[r2SCAN on r2SCAN+rVV10 geometries] amorphous InGaZnO4 with 6.9 OH groups/nm², C atom (bonded to 3 H and N; one of 8 alike) of intact adsorbed Sn(NMe2)4, coverage 0.86 per nm² (remark: one small patch, and a learned potential made the glass; the surface is metastable, as it has a lower form; at best metastable, as a reacted form is lower): ground-state Bader charge of C = 0.32 e, C Bader charge (core-hole state, incl. hole charge) = -0.82 e, adsorbate Bader electron gain in the core-hole state (overstates charge transfer) = 0.14, difference between the highest and lowest initial-state C 1s shifts of like atoms = 0.51 eV
[HSE06] rutile titanium dioxide [P42/mnm, tetragonal], Cu replacing Ti (Cu_{Ti}), charge +2, spin 5/2, about C1 symmetry (remark: a lower, rearranged state exists): net unpaired spin on all copper atoms combined = 1.10 electrons, net unpaired spin on all oxygen atoms combined = 4.03 electrons, net unpaired spin on all titanium atoms combined = -0.13 electrons